First-principles data

CrB-type niobium monoboride | PBEsol + Boltzmann transport (remark: the same calculation in r2SCAN missed its lab check) | electron mean free path λ along a at 295 K, from the ρλ product and the phonon-limited resistivity: 16.2 nm | phonon-limited electron mean free path at 295 K along the b axis, calculated as ρλ divided by the phonon-limited resistivity: 15.7 nm | electron mean free path λ along c at 295 K, from the ρλ product and the phonon-limited resistivity: 16.3 nm | current-weighted electron MFP along a at 295 K: 17.8 nm | λ<sub>e</sub> along b (current-weighted, T = 295 K): 17.1 nm | electron mean free path along [001], weighted by contribution to the current, at 295 K: 17.6 nm
Ti2InC [P63/mmc] | r2SCAN+SOC + Boltzmann transport (remark: the same calculation in r2SCAN missed its lab check) | electron mean free path λ along a at 295 K, from the ρλ product and the phonon-limited resistivity: 16.8 nm | electron mean free path λ along c at 295 K, from the ρλ product and the phonon-limited resistivity: 18.2 nm | current-weighted electron MFP along a at 295 K: 18.4 nm | electron mean free path along [001], weighted by contribution to the current, at 295 K: 18.3 nm
NbPd2 [Immm] | RPBE + Boltzmann transport (remark: the same calculation in r2SCAN missed its lab check) | electron mean free path λ along a at 295 K, from the ρλ product and the phonon-limited resistivity: 5.64 nm | phonon-limited electron mean free path at 295 K along the b axis, calculated as ρλ divided by the phonon-limited resistivity: 7.08 nm | electron mean free path λ along c at 295 K, from the ρλ product and the phonon-limited resistivity: 7.05 nm | current-weighted electron MFP along a at 295 K: 7.04 nm | λ<sub>e</sub> along b (current-weighted, T = 295 K): 7.55 nm | electron mean free path along [001], weighted by contribution to the current, at 295 K: 8.12 nm
L10 TiGa [P4/mmm] | RPBE + Boltzmann transport (remark: the same calculation in r2SCAN missed its lab check) | electron mean free path λ along a at 295 K, from the ρλ product and the phonon-limited resistivity: 6.37 nm | electron mean free path λ along c at 295 K, from the ρλ product and the phonon-limited resistivity: 4.08 nm | current-weighted electron MFP along a at 295 K: 6.72 nm | electron mean free path along [001], weighted by contribution to the current, at 295 K: 5.47 nm
ScOs2 [P63/mmc] | r2SCAN+SOC + Boltzmann transport (remark: the same calculation in r2SCAN missed its lab check; the mean free path is too short for Boltzmann transport to be reliable) | electron mean free path λ along a at 295 K, from the ρλ product and the phonon-limited resistivity: 1.25 nm | electron mean free path λ along c at 295 K, from the ρλ product and the phonon-limited resistivity: 1.26 nm | current-weighted electron MFP along a at 295 K: 1.40 nm | electron mean free path along [001], weighted by contribution to the current, at 295 K: 1.37 nm
B2 RuGa [Pm-3m] | r2SCAN + Boltzmann transport (remark: this method missed its lab check) | phonon-limited electron mean free path at 295 K, calculated as ρλ divided by the phonon-limited resistivity: 5.68 nm | current-weighted electron mean free path at 295 K: 6.12 nm
LuPd<sub>2</sub>Si<sub>2</sub> [I4/mmm] | RPBE + Boltzmann transport (remark: the same calculation in r2SCAN missed its lab check) | electron mean free path λ along a at 295 K, from the ρλ product and the phonon-limited resistivity: 6.13 nm | electron mean free path λ along c at 295 K, from the ρλ product and the phonon-limited resistivity: 7.55 nm | current-weighted electron MFP along a at 295 K: 7.00 nm | electron mean free path along [001], weighted by contribution to the current, at 295 K: 8.05 nm
CaNi<sub>2</sub>Ge<sub>2</sub> [I4/mmm] | RPBE + Boltzmann transport (remark: the same calculation in r2SCAN missed its lab check) | electron mean free path λ along a at 295 K, from the ρλ product and the phonon-limited resistivity: 4.36 nm | electron mean free path λ along c at 295 K, from the ρλ product and the phonon-limited resistivity: 6.38 nm | current-weighted electron MFP along a at 295 K: 4.86 nm | electron mean free path along [001], weighted by contribution to the current, at 295 K: 6.77 nm
L10 PdZn | r2SCAN+SOC + Boltzmann transport (remark: the same calculation in r2SCAN missed its lab check) | electron mean free path λ along a at 295 K, from the ρλ product and the phonon-limited resistivity: 29.5 nm | electron mean free path λ along c at 295 K, from the ρλ product and the phonon-limited resistivity: 27.3 nm | current-weighted electron MFP along a at 295 K: 32.1 nm | electron mean free path along [001], weighted by contribution to the current, at 295 K: 30.1 nm
CaCu5-type LaCu<sub>5</sub> [P6/mmm] | RPBE + Boltzmann transport (remark: the same calculation in r2SCAN missed its lab check) | electron mean free path λ along a at 295 K, from the ρλ product and the phonon-limited resistivity: 4.16 nm | electron mean free path λ along c at 295 K, from the ρλ product and the phonon-limited resistivity: 4.75 nm | current-weighted electron MFP along a at 295 K: 4.99 nm | electron mean free path along [001], weighted by contribution to the current, at 295 K: 5.20 nm
Nb2AlC MAX phase [P63/mmc] | r2SCAN + Boltzmann transport (remark: this method missed its lab check) | electron mean free path λ along a at 295 K, from the ρλ product and the phonon-limited resistivity: 8.37 nm | electron mean free path λ along c at 295 K, from the ρλ product and the phonon-limited resistivity: 7.15 nm | current-weighted electron MFP along a at 295 K: 9.41 nm | electron mean free path along [001], weighted by contribution to the current, at 295 K: 7.81 nm
half-Heusler MgPdSb [F-43m] | PBEsol + Boltzmann transport (remark: the same calculation in r2SCAN missed its lab check) | phonon-limited electron mean free path at 295 K, calculated as ρλ divided by the phonon-limited resistivity: 11.5 nm | current-weighted electron mean free path at 295 K: 12.1 nm
half-Heusler MgNiBi | PBEsol + Boltzmann transport (remark: the same calculation in r2SCAN missed its lab check) | phonon-limited electron mean free path at 295 K, calculated as ρλ divided by the phonon-limited resistivity: 11.7 nm | current-weighted electron mean free path at 295 K: 12.3 nm
Mo<sub>2</sub>CoB<sub>2</sub> [Immm] | r2SCAN + Boltzmann transport (remark: this method missed its lab check) | electron mean free path λ along a at 295 K, from the ρλ product and the phonon-limited resistivity: 5.07 nm | phonon-limited electron mean free path at 295 K along the b axis, calculated as ρλ divided by the phonon-limited resistivity: 5.37 nm | electron mean free path λ along c at 295 K, from the ρλ product and the phonon-limited resistivity: 5.17 nm | current-weighted electron MFP along a at 295 K: 5.40 nm | λ<sub>e</sub> along b (current-weighted, T = 295 K): 5.84 nm | electron mean free path along [001], weighted by contribution to the current, at 295 K: 5.54 nm
Li<sub>5</sub>Ni<sub>3</sub>N<sub>3</sub> [P-62m] | r2SCAN + Boltzmann transport (remark: this method missed its lab check) | electron mean free path λ along a at 295 K, from the ρλ product and the phonon-limited resistivity: 40.8 nm | electron mean free path λ along c at 295 K, from the ρλ product and the phonon-limited resistivity: 42.9 nm | current-weighted electron MFP along a at 295 K: 43.3 nm | electron mean free path along [001], weighted by contribution to the current, at 295 K: 43.8 nm
antifluorite diiridium phosphide | r2SCAN+SOC + Boltzmann transport (remark: the same calculation in r2SCAN missed its lab check; the lattice has imaginary phonons at 295 K in one or more functionals) | phonon-limited electron mean free path at 295 K, calculated as ρλ divided by the phonon-limited resistivity: 19.0 nm | current-weighted electron mean free path at 295 K: 19.8 nm